First-principles data

- OH⁻ attack on a SiH2(GeH3)-GeH3 cluster representing SiGe with Si–Ge bond rupture in aqueous medium, 3 additional explicit H₂O, etchant at 1 mol L⁻¹, alternative pathway (direct, no adduct) rather than the lowest found: ωB97M-V/SMD//B3LYP-D4 (remark: this method missed its lab check; ωB97M-V's barriers for Ge and SiGe are far above those from measured etch rates) maximum Gibbs energy rise from the reactants or any minimum to a later transition state at 25 °C 60.9 kJ mol⁻¹
- aqueous Si–O scission in a Si(OH)2F-OSi(OH)3 cluster used to model SiO2 (H2O as the attacking species, ethylenediamine as the promoter), microsolvated by 3 extra waters, 1 mol/L etchant, associative route, not the most favorable path found: r2SCAN-D4/SMD//B3LYP-D4 (remark: this method missed its lab check) maximum Gibbs energy rise from the reactants or any minimum to a later transition state at 25 °C 48.3 kJ mol⁻¹
- wet chemical oxidation of the Ge-Si bond in SiGe (cluster model Ge(SiH3)(OH)2-SiH3) by ClO⁻ in water, extra explicit H2O: 3, etchant: 1 M, path: alternative to the lowest found, mechanism: one-step oxidation: PBE0-D3(BJ)/SMD//B3LYP-D4 (remark: this method missed its lab check; ωB97M-V's barriers for Ge and SiGe are far above those from measured etch rates) maximum Gibbs energy rise from the reactants or any minimum to a later transition state at 25 °C 43.2 kJ mol⁻¹
- aqueous cleavage of the Sn-O bond of Sn(OH)3-OSi(OH)3 (a cluster model of a silicate of Sn) by acid hydrolysis with H3O⁺, hydrolysis reaction, 3 additional explicit waters, etchant concentration 1 mol/L: r2SCAN-D4/SMD//B3LYP-D4 (remark: this method missed its lab check; the metal has fewer neighbors than in many solids, so may react far more easily than its film; the metal may hold too few waters; ωB97M-V's barriers on metals are below measured ones; forms with a further bridge, which can be much lower, were left out) maximum Gibbs energy rise from the reactants or any minimum to a later transition state at 25 °C 44.9 kJ mol⁻¹, log10 of the per-bond transition state theory rate in s⁻¹ at 25 °C in 1 M etchant 4.9
- BF2-OSi(OH)3 + H3O⁺ acid hydrolysis reaction in water (B-O cleavage, borosilicate glass cluster model), 1 M etchant, 3 more waters treated explicitly, associative channel: ωB97M-V/C-PCM//B3LYP-D4 (remark: this method missed its lab check; rough, as its top isn't a saddle; a lower path may exist; probably too high, as the hydronium must stay beside the bond) maximum Gibbs energy rise from the reactants or any minimum to a later transition state at 25 °C 59.6 kJ mol⁻¹, log10 of the per-bond transition state theory rate in s⁻¹ at 25 °C in 1 M etchant 2.3
- aqueous reaction SiF3-NHSiH3 + H2F3⁻ (Si–N scission, SiN_x cluster model), microsolvated by 3 extra waters, 1 mol/L etchant, associative route, not the most favorable path found: LC-ωPBE-D3(BJ)/SMD//B3LYP-D4 (remark: this method missed its lab check; ωB97M-V's Si-N barriers are far below those from measured etch rates) maximum Gibbs energy rise from the reactants or any minimum to a later transition state at 25 °C 42.1 kJ mol⁻¹
- Si–Cl cleavage of SiH3-Cl by F⁻ (in water), 1 M etchant, 3 more waters treated explicitly, associative channel: r2SCAN-D4/SMD//B3LYP-D4 (remark: this method missed its lab check; rough, as its top isn't a saddle) maximum Gibbs energy rise from the reactants or any minimum to a later transition state at 25 °C 28.7 kJ mol⁻¹, log10 of the per-bond transition state theory rate in s⁻¹ at 25 °C in 1 M etchant 7.8
- water-induced Ge–H bond rupture in GeH(SiH3)(OH)–H, a cluster model for SiGe, in aqueous solution, extra explicit H2O: 3, medium: pure water, mechanism: direct with no adduct: r2SCAN-D4/SMD//B3LYP-D4 (remark: this method missed its lab check; ωB97M-V's barriers for Ge and SiGe are far above those from measured etch rates) maximum Gibbs energy rise from the reactants or any minimum to a later transition state at 25 °C 134.6 kJ mol⁻¹, log10 of the pseudo-first-order Eyring rate constant per bond in s⁻¹ at 25 °C in pure water -10.8
- the aqueous cleavage of the Ti-O bond of Ti(OH)3-OTi(OH)3 (a cluster model of TiO2) by H3PO4, 3 further explicit waters, etchant at 1 mol/L, a path on which the metal first binds the new group: PBE0-D3(BJ)/SMD//B3LYP-D4 (remark: this method missed its lab check; rough, as its top isn't a saddle; B3LYP-D4 and ωB97M-V disagree, so the saddle may be misplaced; the metal has fewer neighbors than in many solids, so may react far more easily than its film; the metal may hold too few waters; ωB97M-V's barriers on metals are below measured ones; forms with a further bridge, which can be much lower, were left out) maximum Gibbs energy rise from the reactants or any minimum to a later transition state at 25 °C 36.5 kJ mol⁻¹, log10 of the per-bond transition state theory rate in s⁻¹ at 25 °C in 1 M etchant 6.4
- the aqueous cleavage of the Si-B bond of Si(OH)3-BH3⁻ (a cluster model of boron-doped silicon) by HF2⁻, 3 further explicit waters, etchant at 1 mol/L, direct path with no adduct: PBE0-D3(BJ)/SMD//B3LYP-D4 (remark: this method missed its lab check; continuum solvation is poor at so high a charge) maximum Gibbs energy rise from the reactants or any minimum to a later transition state at 25 °C 96.6 kJ mol⁻¹, log10 of the per-bond transition state theory rate in s⁻¹ at 25 °C in 1 M etchant -4.1
- Si–O bond breaking by OH⁻(aq) in the Si(OH)3-OB(OH)2 cluster model of borosilicate glass, 1 M etchant, 3 more waters treated explicitly, associative channel: ωB97M-V/C-PCM//B3LYP-D4 (remark: this method missed its lab check) maximum Gibbs energy rise from the reactants or any minimum to a later transition state at 25 °C 59.5 kJ mol⁻¹, log10 of the per-bond transition state theory rate in s⁻¹ at 25 °C in 1 M etchant 2.4
- neutral Si–O bond hydrolysis in Si(OH)3–OSiH3 (SiO2 cluster model) in water, pure water, 6 explicit water molecules added, associative alternative to the lowest pathway identified: LC-ωPBE-D3(BJ)/SMD//B3LYP-D4 (remark: this method missed its lab check) maximum Gibbs energy rise from the reactants or any minimum to a later transition state at 25 °C 77.3 kJ mol⁻¹
- aqueous cleavage of the Ge-S bond of Ge(OH)3-SGeH3 (a cluster model of sulfur-passivated germanium) by HCl, reactants plus 3 explicit H2O, preformed etchant complex conc. 1 M, associative mechanism: LC-ωPBE-D3(BJ)/SMD//B3LYP-D4 (remark: this method missed its lab check) maximum Gibbs energy rise from the reactants or any minimum to a later transition state at 25 °C 74.6 kJ mol⁻¹, decadic logarithm of the Eyring–Polanyi rate per bond in s⁻¹ at 25 °C with the pre-formed etchant complex at 1 mol dm⁻³ -0.3
- the aqueous cleavage of the Si-H bond of Si(SiH3)(NH2)(OH)-H (a cluster model of silicon with nitrogen) by HF, 3 further explicit waters, etchant at 1 mol/L, an alternative to the lowest path found, associative path: ωB97M-V/SMD//B3LYP-D4 (remark: this method missed its lab check) maximum Gibbs energy rise from the reactants or any minimum to a later transition state at 25 °C 105.1 kJ mol⁻¹
- aqueous Si–H cleavage reaction between HF and Si(OSiH3)(SiH3)2-H (a molecular model of the native oxide layer on Si), 1 M etchant, 3 more waters treated explicitly, associative channel: r2SCAN-D4/SMD//B3LYP-D4 (remark: this method missed its lab check) maximum Gibbs energy rise from the reactants or any minimum to a later transition state at 25 °C 57.1 kJ mol⁻¹, log10 of the per-bond transition state theory rate in s⁻¹ at 25 °C in 1 M etchant 2.8
- aqueous cleavage of the Sb-O bond of Sb(OH)2-OSb(OH)2 (a cluster model of the native oxide of a III-V compound of Sb) by HF, microsolvated by 3 extra waters, 1 mol/L etchant, associative route, not the most favorable path found: PBE0-D3(BJ)/SMD//B3LYP-D4 (remark: this method missed its lab check; rough, as a constrained structure stands in for a saddle) maximum Gibbs energy rise from the reactants or any minimum to a later transition state at 25 °C 41.0 kJ mol⁻¹